DFT results

## indium monophosphide (InP) (F-43m, No. 216), Sn_P at the (111) CTB, a rotation twin, charge -1
r²SCAN (VASP) results
remark: not checked against measurements; uncertain by about 0.005 eV from the potential step across the fault
segregation energy (on the site nearest the fault plane, negative if bound, from the side of the polar fault on which the guest's energy is lower): 0.010 eV
segregation energy (on the lowest site near the fault, negative if bound, from the side of the polar fault on which the guest's energy is lower): 0.006 eV

## wolfram (W) (Im-3m, No. 229), Cu replacing W at the peak of the γ-surface path for a 1/2[1-11] displacement on (110)
RPBE on r²SCAN geometries results
remark: not checked against measurements; the reference site may not be converged
segregation energy (on the site nearest the fault plane, negative if bound): -0.804 eV

## copper (Cu) (Fm-3m, No. 225), In replacing Cu at the peak of the γ-surface path for a 1/2[1-10] displacement on (110)
PBEsol on r²SCAN geometries results
remark: not checked against measurements
segregation energy (on the site nearest the fault plane, negative if bound): -0.156 eV
segregation energy (on the lowest site near the fault, negative if bound): -0.156 eV

## gallium mononitride (GaN) (P6_3mc, No. 186), S solute atom at an N lattice site near the I1 SF on (0001), charge +1
r²SCAN results
remark: not checked against measurements
segregation energy (on the site nearest the fault plane, negative if bound, from the side of the polar fault on which the guest's energy is lower): 0.027 eV
segregation energy (on the lowest site near the fault, negative if bound, from the side of the polar fault on which the guest's energy is lower): -0.021 eV

## GaSb (F-43m), Sn on Sb's site at the coherent twin boundary on (111), a rotation twin, charge -1
r²SCAN results
remark: not checked against measurements
segregation energy (on the site nearest the fault plane, negative if bound, from the side of the polar fault on which the guest's energy is lower): 0.013 eV
segregation energy (on the lowest site near the fault, negative if bound, from the side of the polar fault on which the guest's energy is lower): 0.000 eV

## aluminium arsenide (AlAs) (F-43m, No. 216), As vacancy at the (111) intrinsic stacking fault, charge +1
r²SCAN results
remark: not checked against measurements
segregation energy (on the site nearest the fault plane, negative if bound, from the side of the polar fault on which the guest's energy is lower): -0.004 eV

## Au (Fm-3m), Ti on Au's site at the coherent twin boundary on (111)
PBEsol on r²SCAN geometries results
remark: not checked against measurements
segregation energy (on the site nearest the fault plane, negative if bound): 0.071 eV
segregation energy (on the lowest site near the fault, negative if bound): 0.018 eV

## InAs (F-43m), S on As's site at the antiphase boundary on (110), after sliding sideways from the ideal structure, charge +1
HSE06 on r²SCAN geometries results
remark: not checked against measurements; the reference site may not be converged
segregation energy (on the site nearest the fault plane, negative if bound): 0.501 eV
segregation energy (on the lowest site near the fault, negative if bound): -0.075 eV

## single S_Rh defect on a site 2.2 Å under the stepped (211) surface of Rh, S relaxes off the site
RPBE on rescaled rev-vdW-DF2 geometries results
remark: the same calculation in rev-vdW-DF2 missed its lab check on pure metals; metastable, as the impurity lies over 1 eV lower away from the site; reference state: run without spin, though it may be magnetic
segregation energy (from the like site 4.5 Å deep, negative if this site is favored): -0.71 eV

## InN (P63mc), Zr on In's site at the I2 stacking fault on (0001), charge +1
HSE06 on r²SCAN geometries results
remark: not checked against measurements
segregation energy (on the site nearest the fault plane, negative if bound, from the side of the polar fault on which the guest's energy is lower): 0.172 eV
segregation energy (on the lowest site near the fault, negative if bound, from the side of the polar fault on which the guest's energy is lower): -0.002 eV

## scandium trialuminide (Al3Sc) (Pm-3m, No. 221), Zr replacing Sc at an intrinsic superlattice stacking fault with (111) fault plane, with a shift of 1/3[-1-12]
RPBE on r²SCAN geometries results
remark: not checked against measurements
segregation energy (on the site nearest the fault plane, negative if bound): 0.079 eV
segregation energy (on the lowest site near the fault, negative if bound): 0.017 eV

## gallium monophosphide (GaP) (F-43m, No. 216), Zr_Ga at the (111) CTB, a rotation twin, charge +1
PBEsol on rescaled r²SCAN geometries (VASP) results
remark: not checked against measurements; uncertain by about 0.005 eV from the potential step across the fault
segregation energy (on the site nearest the fault plane, negative if bound, from the side of the polar fault on which the guest's energy is lower): -0.071 eV
segregation energy (on the lowest site near the fault, negative if bound, from the side of the polar fault on which the guest's energy is lower): -0.077 eV